Simulation summary

| Crystal | Space group | Functional | Volume [Å³ per atom] |
|---|---|---|---|
| SrPd4Ga6 | P-6m2, No. 187 | r²SCAN | 17.4 |
| BaScBi | I4/mmm, No. 139 | r2SCAN+rVV10 | 34.2 |
| Ta5Nb6Rh | Cmmm | r²SCAN | 17.6 |
| Cs2AcPuO6 | Fm-3m | r²SCAN | 18.6 |
| Ca2HfTiO6 | P21/c, No. 14 | r²SCAN | 11.9 |
| Cr(SeO3)2 | P21/c, No. 14 | r2SCAN+U | 14.4 |
| NaSnSbTe3 | P3m1 | r2SCAN+rVV10 | 31.5 |
| La13Mg2 | P-1, No. 2 | r²SCAN | 35.6 |